HSE06 run on SrMg2Pt (R3m), In substituting for Mg (site 2 of 2), 12.5% In finished: density of states within about 0.4 eV of the Fermi level = 0.446 states/eV per atom